Calculated properties

gas-phase reaction HfCl3(NHiPr) → HfCl3 + NHiPr
functional: a collision-limit estimate on ωB97M(2)//PBE0-D3(BJ)
remark: not checked against measurements
log10 of the upper-bound first-order rate constant (s⁻¹) in the high-pressure limit at 200 °C: -28.5
log10 of the upper-bound first-order rate constant (s⁻¹) in the high-pressure limit at 300 °C: -20.1
log10 of the upper-bound first-order rate constant (s⁻¹) in the high-pressure limit at 400 °C: -14.2

SrTiO3 (perovskite, 8 f.u. cell, 3 Ca in place of Sr), single quasirandom supercell, fully relaxed at zero pressure, Pm phase, pseudocubic lattice parameters a ≤ b ≤ c
functional: PBEsol
remark: not checked against measurements; the perovskite cell's tilts and polarity may come from its cation order
average inter-octahedral bond angle at the shared anions: 162.4 °
max. cell-angle deviation from 90°: 0.1 °

reaction MnS2(g) + e⁻ → MnS⁺(g) + S⁻(g) + e⁻
functional: PBE0-D3(BJ)//ωB97X-D3(BJ)
remark: not checked against measurements
thermodynamic threshold energy at 0 K: 8.92 eV

gaseous SiH3(hmds), name: (bis(trimethylsilyl)amino)silane
functional: ωB97X-D3(BJ)
center–ligand internuclear distance R(Si–H): 1.489 Å
center–ligand internuclear distance R(Si–N): 1.725 Å
smallest H-Si-H angle (at the central atom): 107 degrees
largest H-Si-H angle (at the central atom): 108 degrees
smallest H-Si-N angle (at the central atom): 109 degrees
largest H-Si-N angle (at the central atom): 113 degrees

ditungsten nitride (space group I41/amd), randomly distributed substitutional O on N sites, 6.2 defects per 100 lattice sites, i.e. 19% of the N sublattice
functional: PBEsol
density ρ: 17.7 g cm⁻³
volumetric strain with respect to the ideal crystal with an equal number of sites (error bar of at least 0.5 percentage points): 0.6 %

ring species cyclo[CH(SiI)CHCHCHCH] adsorbed on Si-terminated IrSi(011), axes ordered b < a < c
functional: rev-vdW-DF2
net QTAIM charge on the adsorbate: 0.00 e
adsorption-induced work function change at a coverage of one adsorbate per 1.57 nm²: -0.58 eV
maximum harmonic vibrational wavenumber of the adsorbate: 3093 cm-1

Mn at the Σ3 (112)[1-10] symmetric tilt grain boundary (coherent twin) in bcc Mo, substituting for Mo, 2.74 solute atoms per nm²
functional: PBEsol + Landauer transport
remark: the same calculation in r2SCAN missed its lab check on pure metals' clean boundaries; the functionals differ widely on the added resistance; what a magnetic solute adds depends strongly on the functional; the functionals differ on the solute's moment; may not be converged
solute contribution to the specific grain boundary resistance: 0.067 fΩ m²
Sharvin-corrected specific resistance: 0.716 fΩ m²
mean electron reflection probability: 47.0 %
area-normalized Landauer conductance: 0.6564 ×10¹⁵ S/m²

silicon, H(i)-Au(Si) associate, q = 0, S = 1, approx. Cs point group
functional: HSE06
remark: the ground state is unsure
summed spin population Σρ(Au): 0.31 electrons
summed spin population Σρ(H): 0.05 electrons
summed spin population Σρ(Si): 1.64 electrons

reaction Ni(CH2CHCH2)(Cp)* → Ni(CH2CHCH2)* + (Cp)* on Al/Ni-terminated NiAl(110) precovered with 2.1 CH2CHCH2 per nm², surface cell area 0.94 nm²
functional: harmonic transition-state theory on r2SCAN+rVV10//rev-vdW-DF2
remark: the same calculation in rev-vdW-DF2 missed its lab check on clean surfaces' barriers; a lower path may have been missed; DFT didn't follow the whole path; may be too fast, as any rise to the separated fragments isn't counted
log10 of the forward rate constant in s⁻¹ at 200 °C: 0.6
log10 of the forward rate constant in s⁻¹ at 300 °C: 2.9
log10 of the forward rate constant in s⁻¹ at 400 °C: 4.5
log10 of the reactive sticking coefficient at 300 °C, neglecting site blocking by the layer: -8.0

Zr at the Σ11 (113)[1-10] symmetric tilt grain boundary in fcc Cu, most stable site, one solute atom per 0.85 nm²
functional: r2SCAN
distance from the Zr solute to the nearest Cu atom: 2.62 Å
atoms-in-molecules (AIM) charge of the Zr solute atom: 1.55 e
Voronoi volume of the Zr solute: 13.7 Å³

titanium disilicide (space group Fddd), Ru replacing Ti at a stacking fault with (001) fault plane, 1/4[110] translation, with b the shortest axis and c the longest
functional: r2SCAN
Bader charge of Ru at the site nearest the fault plane: -0.66 e
d_NN(Ru), site closest to fault plane: 2.532 Å
Q_Bader(Ru), far from the fault: -0.67 e
nearest-neighbor distance of Ru far from the fault: 2.528 Å
V_rel (far from the fault): -5.6 Å³

reaction of SiHF2(SiH3) with H2O2 in water to give SiHF2(OSiH3) and H2O, undissociated species, c = 1 mol/L, pure H2O as implicit solvent only
functional: DLPNO-CCSD(T)/CBS//B3LYP-D4 plus ωB97M-V/SMD solvation
remark: checked against only a few measurements
Gibbs free energy of reaction at 25 °C: -564.0 kJ/mol

SiO2(101) (α-cristobalite, 4.9 single silanols/nm²), band of the bend of NH bonded to Hf and N (mixed with the Hf-N stretch of NH bonded to Hf and N; the lower in wavenumber of 2 such; one mode per cell) at the reacting site after the step O-HfCl3* + N2H4 → O-HfCl2(NHNH2)* + HCl (earlier: HfCl4 binds at O-H and loses Cl as HCl), cell area 1.6 nm²
functional: r2SCAN+rVV10
remark: such values missed their lab check in r2SCAN+rVV10; the product may have lower forms; less sure, as it couples to atoms that were held
band position (harmonic approximation): 479 cm-1

bare Ir(111), reaction MoOCl4 → MoOCl3* + Cl*, 1.02 nm² cell
functional: rev-vdW-DF2//r2SCAN+rVV10
remark: r2SCAN+rVV10 missed its lab check on barriers; other bonds change too
saddle-point energy relative to the isolated reactants: -2.60 eV

CHN4⁻ in water, singlet; ligand, in any protonation state: tetrazolate
functional: ωB97M-V/SMD//B3LYP-D4 with 12 explicit outer waters
mean total intrinsic atomic orbital (IAO) charge of the outer-shell waters: -0.38 e

wurtzite BeO (space group P63mc), P on Be's site, charge +3, no free-carrier scattering, 1e20 defects/cm³, averaged over directions
functional: r2SCAN + T-matrix and Boltzmann transport
remark: this method missed its lab check on dopants that give free carriers; the defect's scattering is probably a little low
LTC at 300 K with the defect modelled solely by changes in interatomic force constants: 158 W/m-K

Sn–O bond cleavage in Sn(OH)3-OSn(OH)2CH3 (tin-oxo photoresist cluster model) by H3PO4 in aqueous solution, with 3 extra explicit water molecules and 1 M etchant, route where the new group first attaches to the metal
functional: ωB97M-V/C-PCM//B3LYP-D4
remark: this method missed its lab check; rough, as its top isn't a saddle; the metal has fewer neighbors than in many solids, so may react far more easily than its film; the metal may hold too few waters; ωB97M-V's barriers on metals are below measured ones; forms with a further bridge, which can be much lower, were left out
Gibbs energy of activation at 25 °C taken as the largest increase from the reactants or any preceding minimum: 58.9 kJ/mol
log10 of the reaction rate per bond in 1/s from the Eyring equation at 25 °C with 1 M etchant: 2.5

reaction Mo(N(CH3)2)4* → Mo(CH3NCH2)(N(CH3)2)3* + H* on Mo/N-terminated β-Mo2N(001)
functional: rev-vdW-DF2
remark: this method puts whole depositions too far uphill
ΔE_r (each adsorbed species calculated separately): -0.61 eV

Ru(0001)-p(2×2)-O (θ = 1/4, hcp sites), surface Ru atom (bonded to 9 Ru, and to F of the adsorbate; 1.2 Å below the adsorbate-free surface's top heavy atom) beside reacted CF2 (split into CF (on Ru) and F (on Ru)), at a coverage of 0.99/nm²
functional: r2SCAN+rVV10
remark: other products may be lower
smallest bonded Ru–Ru distance: 2.55 Å
d_max(Ru–Ru): 2.74 Å
surface–adsorbate Ru–F bond length: 2.08 Å

zirconium (space group P63/mmc), Si hopping between interstitial positions
functional: RPBE on r2SCAN geometries
remark: not checked against measurements; activation energies built on it missed their lab check
migration barrier within the (001) plane: 0.60 eV
migration energy for three-dimensional diffusion: 0.87 eV

amorphous InGaZnO4 of low density (5.53 g/cm³), O atom (bonded to 3 In at 2.04 to 2.11 Å), defect-free, quenched sample 2
functional: r2SCAN
remark: such values missed their lab check; a learned potential made the glass
¹⁷O quadrupolar coupling constant C_Q: 5.08 MHz
electric field gradient asymmetry parameter: 0.75

the gas-phase reaction SiH3CH3 → SiHCH3 + H2
functional: PBE0-D3(BJ)
abs(ν_imag) at the TS: 1050 cm-1
shortest Si-H distance in the transition state (breaking bond): 1.535 Å
longest Si-H distance in the transition state (breaking bond): 1.661 Å
H···H distance in the TS, forming bond: 1.094 Å

H-covered GaP(001)-2×2, reaction PH3(g) + H* → PH2* + H2(g) (exchange with a surface group; the molecule's H atom bonds to the surface group's H atom, and the rest of the molecule stays on the surface) at a surface P atom, one H on each dimer, 1.18 nm² cell
functional: RPBE//r2SCAN+rVV10
remark: not checked against measurements
transition-state energy relative to the adsorbed state: 1.83 eV
energy of the transition state above the separated reactants: 2.00 eV
reverse activation energy from the adsorbed products: 1.42 eV
E_a,overall incl. desorption (largest energy increase from any state to a later one): 2.00 eV

substitutional Cl on the O site in amorphous Ga-Zn-O (Ga:Zn = 1:2), n-type limit (E_F at the CBM), chemical potentials set by ½Cl2 and ½O2, original first shell of the O site: Ga at 1.85 Å, Zn at 1.97, 2.02 and 2.12 Å
functional: r2SCAN
remark: a learned potential made the glass; not checked against measurements; one site in one model; the ion has left its site, so it's more like an interstitial near a neutral vacancy
formation energy at charge -1: 2.09 eV

antipolar Pbca HfO2 (010) slab in vacuum (6 cation layers), 2 adsorbed H2O per face per 50 Å² surface unit cell, indices based on a 10.0 × 5.2 × 5.0 Å unit cell
functional: r2SCAN+rVV10
remark: the same calculation in HSE06 missed its lab check; sensitive to the arrangement of H; the k-mesh can miss a band edge
depth of the bulk valence band maximum below the average of the two surface vacuum levels: 7.21 eV

e + SiBrI → Br + SiI+ + 2e (dissociative ionization, gas phase)
functional: B2GP-PLYP-D3(BJ)//ωB97X-D3(BJ)
remark: not checked against measurements
thermodynamic threshold energy at 0 K: 10.73 eV

aqueous oxidation of the Si-H bond of Si(BH3⁻)(SiH3)(OH)-H (a cluster model of silicon with boron) by H2O2, concerted oxidation with 3 additional explicit waters, etchant concentration 1 mol L⁻¹
functional: DLPNO-CCSD(T)/CBS//B3LYP-D4 plus ωB97M-V/SMD solvation
remark: this method missed its lab check; B3LYP-D4 and ωB97M-V disagree, so the saddle may be misplaced
Gibbs energy of activation at 25 °C taken as the largest increase from the reactants or any preceding minimum: 126.5 kJ/mol
log10 of the reaction rate per bond in 1/s from the Eyring equation at 25 °C with 1 M etchant: -9.4

Be and Zr co-doped wurtzite AlN (16.7% and 16.7% of cation sites, respectively), stress-free, Al32Be8Zr8N48 SQS supercell, one configuration
functional: r2SCAN
remark: not checked against measurements
cell parameter a: 3.177 Å
c lattice parameter: 4.919 Å

polar orthorhombic (Pca21) ZrO2 with Sr on 3.12% of the cation sites and compensating vacancies on 1.56% of the O sites, (001) film at -1% biaxial strain, one quasi-random Zr31SrO63 cell, single domain, axis 1 the long one and 3 along the polarization as counted from fluorite
functional: r2SCAN+rVV10
remark: not checked against measurements
stiffness tensor element c11: 394 GPa
stiffness tensor element c22: 364 GPa
stiffness tensor element c33: 372 GPa
stiffness tensor element c23: 127 GPa
stiffness tensor element c13: 122 GPa
stiffness tensor element c12: 164 GPa

gas-phase reaction Sb(nPr)Cl2 → SbCl2 + nPr
functional: r2SCAN-D4//PBE0-D3(BJ)
bond dissociation enthalpy at 298 K: 214.1 kJ/mol

rocksalt (RS) Al0.67Sc0.33N supercell with 18.8 substitutional Be atoms per 100 cation sites and 6.25 compensating vacancies per 100 N sites, stress-free, Al23Sc16Be9N45 SQS supercell, one configuration
functional: r2SCAN+rVV10
remark: this method missed its lab check
energy relative to the wurtzite phase: 75.1 meV per formula unit

a free-standing (001) film of 10 cation layers cut from rutile (P42/mnm) GeO2, bare
functional: LDA on r2SCAN+rVV10 geometries
remark: not checked against measurements
surface formation energy (mean of both faces): 2.50 J/m²
energy above the bulk P42/mnm rutile phase: 605.8 meV per cation
vacuum-level difference ΔE_vac between the two sides (absolute value): 0.01 eV